When gaseous HI (name: hydrogen iodide) is calculated with ωB97M-V without VV10//ωB97X-D3(BJ), the μ is 0.46 D.
When gaseous HN(CH3)2 is calculated with ωB97X-D3(BJ), the dipole moment μ is 1.07 D.
When a free pair of neutral nitrogen and calcium atoms (lowest electronic state located, positive if the negative end points away from Ca) is calculated with scalar-relativistic r2SCAN, the dipole moment at a separation of 1.5 Å is 6.11 D, the dipole moment at a separation of 1.6 Å is 7.11 D and the dipole moment at a separation of 1.8 Å is 8.86 D.
We ran scalar-relativistic r2SCAN on a free pair of neutral manganese and barium atoms (lowest electronic state located, positive if the negative end points away from Ba) and found that its dipole moment at a separation of 0.3 Å is 1.99 D, its dipole moment at a separation of 0.35 Å is 0.43 D, its dipole moment at a separation of 0.4 Å is -2.20 D, its dipole moment at a separation of 0.45 Å is 0.04 D, its dipole moment at a separation of 0.5 Å is -0.40 D and its dipole moment at a separation of 0.6 Å is 0.98 D.
We ran ωB97M-V without VV10//ωB97X-D3(BJ) on gaseous ZnCpEt (name: (cyclopentadienyl)(ethyl)zinc) and found that its μ is 0.23 D.
We ran PBE0-D3(BJ) on gaseous AlCl2(StBu) and found that its electric dipole moment is 2.94 D, its E_HOMO is -7.50 eV, its calculated E_LUMO − E_HOMO is 6.48 eV, its zero-point vibrational energy (ZPVE) is 334.7 kJ/mol, its absolute entropy at 298 K (standard state) is 438 J/(mol K) and its harmonic frequency of the strongest IR band is 595 cm^-1.
When an isolated pair of neutral Lu and Ir atoms (lowest electronic state found, positive if the Ir end is positive) is calculated with scalar-relativistic r2SCAN, the dipole moment at a separation of 1 Å is -3.91 D, the dipole moment at a separation of 1.1 Å is -3.70 D, the dipole moment at a separation of 1.2 Å is -3.23 D, the dipole moment at a separation of 1.3 Å is -2.78 D, the dipole moment at a separation of 1.4 Å is -2.58 D and the dipole moment at a separation of 1.5 Å is -2.65 D.
We ran ωB97X-D3(BJ) on gaseous MoH(cyclo[NSiH2NHSiH2])(CO)5 and found that its dipole moment μ is 0.61 D.
We ran ωB97X-D3(BJ) on gaseous W(OH)F4I and found that its dipole moment μ is 3.46 D.
When gaseous YCl3 is calculated with PBE0-D3(BJ), the electric dipole moment is 0.02 D, the E_HOMO is -9.13 eV, the calculated E_LUMO − E_HOMO is 6.29 eV, the zero-point vibrational energy (ZPVE) is 7.8 kJ/mol, the absolute entropy at 298 K (standard state) is 340 J/(mol K) and the harmonic frequency of the strongest IR band is 384 cm^-1.
We ran ωB97M-V without VV10//ωB97X-D3(BJ) on gaseous InHEt2 (name: diethylhydridoindium) and found that its μ is 0.66 D.
When gaseous GaCl2(OH) is calculated with PBE0-D3(BJ), the electric dipole moment is 1.38 D, the E_HOMO is -9.44 eV, the calculated E_LUMO − E_HOMO is 7.65 eV, the zero-point vibrational energy (ZPVE) is 43.0 kJ/mol, the absolute entropy at 298 K (standard state) is 334 J/(mol K) and the harmonic frequency of the strongest IR band is 730 cm^-1.
When gaseous BiMe2(SiMe3) is calculated with PBE0-D3(BJ), the electric dipole moment is 0.68 D, the E_HOMO is -6.08 eV, the calculated E_LUMO − E_HOMO is 5.76 eV, the zero-point vibrational energy (ZPVE) is 480.4 kJ/mol, the absolute entropy at 298 K (standard state) is 500 J/(mol K) and the harmonic frequency of the strongest IR band is 857 cm^-1.
We ran rev-vdW-DF2 on gaseous InC9H14NO, the monomer of In2(C7H8NO)2(Me)4 (C7H8NO has SMILES CC([O-])c1ccccn1) (from the crystal with space group P2/c, 2 formula units per primitive cell, hypothetical packing copied from the Ga analogue) and found that its dipole moment μ is 5.05 D.
We ran ωB97M-V without VV10//ωB97X-D3(BJ) on gaseous isoprene (name: 2-methyl-1,3-butadiene) and found that its μ is 0.28 D and its rotationally averaged electronic polarisability in the static limit is 10.2 Å³.
We ran ωB97X-D3(BJ) on gaseous C6H5NHCH3 and found that its dipole moment μ is 1.68 D.
When gaseous Ir(C5Me5)(CO) (name: carbonyl(pentamethylcyclopentadienyl)iridium) is calculated with ωB97M-V without VV10//ωB97X-D3(BJ) (remark: a ground state's spin is unsure), the μ is 4.09 D.
We ran rev-vdW-DF2 on gaseous Co2(C8H12O)(CO)6 (C8H12O has SMILES C#CC1(O)CCCCC1) (from the crystal with space group P-1, 4 formula units per primitive cell) and found that its dipole moment μ is 3.12 D, its average length of the Co–C bonds is 1.855 Å and its mean bridged Co-Co distance is 2.463 Å.
When gaseous PMe3 is calculated with PBE0-D3(BJ), the electric dipole moment is 1.29 D, the E_HOMO is -6.33 eV, the calculated E_LUMO − E_HOMO is 6.17 eV, the zero-point vibrational energy (ZPVE) is 295.4 kJ/mol, the absolute entropy at 298 K (standard state) is 315 J/(mol K) and the harmonic frequency of the strongest IR band is 3033 cm^-1.
When a free pair of neutral potassium and arsenic atoms (lowest electronic state located, positive if the negative end points away from As) is calculated with scalar-relativistic r2SCAN, the dipole moment at a separation of 0.2 Å is -0.15 D, the dipole moment at a separation of 0.25 Å is -0.55 D, the dipole moment at a separation of 0.3 Å is -2.62 D, the dipole moment at a separation of 0.35 Å is -3.79 D, the dipole moment at a separation of 0.4 Å is -4.52 D and the dipole moment at a separation of 0.45 Å is -5.55 D.
When gaseous WOCl4(NH3) is calculated with PBE0-D3(BJ), the electric dipole moment is 4.57 D, the E_HOMO is -8.60 eV, the calculated E_LUMO − E_HOMO is 4.15 eV, the zero-point vibrational energy (ZPVE) is 125.0 kJ/mol, the absolute entropy at 298 K (standard state) is 450 J/(mol K) and the harmonic frequency of the strongest IR band is 364 cm^-1.
We ran scalar-relativistic r2SCAN on a free pair of neutral argon and antimony atoms (lowest electronic state located, positive if the negative end points away from Sb) and found that its dipole moment at a separation of 1.2 Å is -4.70 D, its dipole moment at a separation of 1.3 Å is -4.89 D, its dipole moment at a separation of 1.4 Å is -4.89 D, its dipole moment at a separation of 1.5 Å is -4.78 D, its dipole moment at a separation of 1.6 Å is -4.60 D and its dipole moment at a separation of 1.8 Å is -4.11 D.
When gaseous CoH(PF3)4 is calculated with PBE0-D3(BJ), the dipole moment μ is 0.25 D, the E_HOMO is -8.02 eV, the calculated frontier orbital energy gap is 6.44 eV, the zero-point vibrational energy (ZPVE) is 136.3 kJ/mol and the standard molar entropy S°_m(298 K) is 606 J/(mol K).
We ran scalar-relativistic r2SCAN on a free pair of neutral titanium and bromine atoms (lowest electronic state located, positive if the negative end points away from Br) and found that its dipole moment at a separation of 0.25 Å is 1.89 D, its dipole moment at a separation of 0.3 Å is 1.53 D, its dipole moment at a separation of 0.35 Å is 1.76 D, its dipole moment at a separation of 0.4 Å is -0.40 D, its dipole moment at a separation of 0.45 Å is -0.28 D and its dipole moment at a separation of 0.5 Å is 0.06 D.